First-principles data

With rev-vdW-DF2, we obtain for rhombohedral PtFe2Mn in #166 (in the MnFe2Ni lattice) (remark: doubtful) a density of states within about 0.2 eV of the Fermi energy of 1.277 states/eV per atom, an average v_F of 2.802 10⁵ m/s, a spin polarization ratio near the Fermi energy of -0.11 % and a highest spin moment of any atom of 2.136 μ_B.
With DFT-LDA, we obtain for tetragonal Ru3TaGe2 in #123 (+1.6% strain along the [001] axis, no transverse cell relaxation) a density of states within about 0.2 eV of the Fermi energy of 0.606 states/eV per atom.
With DFT (PBEsol), we obtain for orthorhombic AlCuAg2 in #44 (in the Ag2CuIn lattice) a density of states within about 0.2 eV of the Fermi energy of 0.320 states/eV per atom, an average v_F of 10.67 10⁵ m/s, an orientationally averaged unscreened plasma frequency of 8.258 eV and a ρ × λ (directional average) of 8.487 10⁻¹⁶ Ω m².
Calculations on α-Sn in #227 (+1.6% uniaxial strain parallel to [001]) with TM yield a density of states within about 0.2 eV of the Fermi energy of 0.040 states/eV per atom, a ΔE vs. the undeformed cell of 0.720 meV atom⁻¹ and a σ_uniaxial (tensile > 0) of 0.630 GPa.
Calculations on rhombohedral TiGa2In2N5 in #160 (in the In2Ga2AlN5 lattice) with r2SCAN meta-GGA yield a density of states within about 0.2 eV of the Fermi energy of 0.148 states/eV per atom, a spin polarization ratio near the Fermi energy of -4.27 % and a highest spin moment of any atom of 0.409 μ_B.
With r²SCAN+SOC, we obtain for monoclinic LuY3B4 in #8 ((001) biaxial strain, ε = -0.8%) a density of states within about 0.2 eV of the Fermi energy of 0.581 states/eV per atom.
Calculations on Ca3ZnSn2 in P4/mmm with HSE06 hybrid DFT yield a density of states within about 0.2 eV of the Fermi energy of 0.315 states/eV per atom.
With HSE06 hybrid DFT, we obtain for tetragonal Zn3PtBa in #107 a density of states within about 0.2 eV of the Fermi energy of 0.415 states/eV per atom.
Calculations on cubic NiPt7 in #225 ((001) biaxial strain, ε = +1%) with r2SCAN meta-GGA yield a density of states within about 0.2 eV of the Fermi energy of 1.381 states/eV per atom, a spin polarization ratio near the Fermi energy of -32.69 %, a highest spin moment of any atom of 1.143 μ_B, a ΔE vs. the undeformed cell of 2.463 meV atom⁻¹ and a mean in-plane stress σ_∥ (positive = tensile) of 2.590 GPa.
With BEEF-vdW, we obtain for tetragonal AgCuTi4 in #123 a density of states within about 0.2 eV of the Fermi energy of 0.704 states/eV per atom.
Calculations on tetragonal Ga2Ti6C in #123 (-1% uniaxial strain parallel to [001]) with r2SCAN meta-GGA yield a density of states within about 0.2 eV of the Fermi energy of 0.951 states/eV per atom, a ΔE vs. the undeformed cell of 0.735 meV atom⁻¹ and a σ_uniaxial (tensile > 0) of -1.534 GPa.
Calculations on tetragonal AuZr3 in #123 (in the Nb3Au lattice) with DFT (PBEsol) yield a density of states within about 0.2 eV of the Fermi energy of 1.102 states/eV per atom and an average v_F of 3.491 10⁵ m/s.